At the r2SCAN meta-GGA level, LaNiAsO (P4/nmm) shows a current spin polarisation (positive for majority spin) of 0.0 %, a smallest principal plasma frequency of 0.36 eV, an ωp (maximum over directions) of 4.70 eV, a ρλ product of 17.4 10⁻¹⁶ Ω m², a product of bulk resistivity and mean free path along the most favourable axis of 11.6 10⁻¹⁶ Ω m² and a root-mean-square Fermi speed ⟨v_F²⟩^(1/2) of 5.18 10⁵ m/s. According to r²SCAN+rVV10, beta-gallium oxide (C2/m) has a formation enthalpy of -2.15 eV/atom. When it is measured, the formation enthalpy is -1083.3 kJ/mol (298 K). According to an independent-particle absorption spectrum (r²SCAN+rVV10, shifted to G0W0's gap), LiSrP (P4/nmm) (gap: G0W0, wavelength: 589, thickness: 100) has a calculated absorption onset offset E_onset − Eg of 0.00 eV, a n(589 nm) of 2.88 and an optical birefringence at 589 nm of 0.099. According to r2SCAN meta-GGA, BaBi4Sb3 (Pm-3m) has an energy width of the hyperbolic regime of 0.00 eV, a minimum plasma energy over polarizations of 4.74 eV and a reflectance difference between polarizations at 633 nm of 0 points. At the r²SCAN, averaged at 300 K level, lithium hydroxide (P4/nmm) shows a direction-averaged hole mass of 3.43 m_e. According to HSE06 hybrid DFT, CdO6Pb2W (R3) has a calculated minimum direct band gap of 3.78 eV, a mass density of 9.36 g/cc and a decomposition energy (negative if stable) of 31 meV atom⁻¹. At the r2SCAN meta-GGA level, FH2LiSr (P-3m1) shows a formation enthalpy of -1.65 eV/atom. According to DFT (PBEsol), B4ThZr (P6/mmm) has a magnetic moment per atom of 0.00 Bohr magnetons per atom.